Calculated properties

bare W(110) surface, reaction [C6H6N]* + MoF6 → F* + [C6H6N]MoF5* at a full inhibitor layer of aniline (bound by aniline → C6H6N* + ½ H2; 2.7 per nm²), 1.48 nm² cell; rev-vdW-DF2//r2SCAN+rVV10 (remark: not checked against measurements; an unconfirmed saddle); transition-state level, with the zero of energy at the separated reactants: -0.78 eV; surface reaction barrier starting from the adsorbed state: 1.05 eV
amorphous HfO2 surface with an OH density of 6.7 nm⁻², reaction Si(nPr)Cl3 → Si(nPr)Cl2* + Cl* (Si(nPr)Cl3 = trichloro(propyl)silane), 1.19 nm² cell; rev-vdW-DF2//r2SCAN+rVV10 (remark: r2SCAN+rVV10 missed its lab check on barriers; a lower path may exist; one patch of a glass that a learned potential made; other bonds change too); transition-state level, with the zero of energy at the separated reactants: -0.28 eV
bare Cu(111) surface, reaction Ru(tmm)(CO)3 → Ru(tmm)(CO)2* + CO* (Ru(tmm)(CO)3 = tricarbonyl(trimethylenemethane)ruthenium) at a full inhibitor layer of 1,2,4-triazole (bound by triazole → C2H2N3* + ½ H2; 5.4 per nm²), 1.48 nm² cell, gas at 10 Pa; transition-state theory on optB88-vdW//r2SCAN+rVV10 (remark: not checked against measurements; a spectator ligand has slipped on or left its metal; the inhibitors move aside, over an unknown barrier; with estimated vibrations); log k (base 10, k in s⁻¹) for the surface reaction from the adsorbed state at 250 °C: -7.5
a-SiO2 with 4.1 F/nm², reaction MoOCl4 → MoOCl4* (with its Mo=O added across a bond of the surface's Si, which opens), 1.45 nm² cell; r2SCAN+rVV10 (remark: one patch of a glass that a learned potential made; the slab has a lower form); d_TS(Mo–O) of the bond formed in the reaction: 1.96 Å; d_TS(O–Si) of the bond formed in the reaction: 1.68 Å; O–Si separation at the saddle point for the bond that breaks: 2.47 Å; lower bound on the imaginary frequency along the reaction coordinate at the transition state: 77 cm^-1